Simulation summary

crystal  symmetry  case  theory  remark  highest-frequency Γ mode without LO–TO splitting [1/cm]
BaSr₂Zr₃O₉ (barium strontium zirconium oxide)  P-3m1, trigonal  -  rigid-ion Morse (force field)  without LO-TO splitting  947
Li₃BiS₃ (lithium bismuth sulfide)  R3c, rhombohedral  with the lattice vectors of Li₃BiSe₃  GGA-PBEsol  without LO-TO splitting  370
hexagonal BaZrSe3  P63/mmc  at 1 GPa  GGA-PBE  without LO-TO splitting  290
CrMoO₆ (chromium molybdenum oxide)  P42₁2, tetragonal  -  LDA  without LO-TO splitting  1037
intermetallic TaNbCo₄  P-6m2, hexagonal  -  PET-OMat-S (machine-learned potential)  without LO-TO splitting  357
SbAlPAs  P3m1, trigonal  -  GGA-PBEsol  without LO-TO splitting  474
intermetallic WMo₂  Fmmm, orthorhombic  biaxially strained by +0.75% in the (001) plane  SevenNet-l3i5 (machine-learned potential)  without LO-TO splitting  217
intermetallic TaNi₃Cu₃Ga  Pmmm, orthorhombic  -  MACE-MPA-0 (machine-learned potential)  without LO-TO splitting  226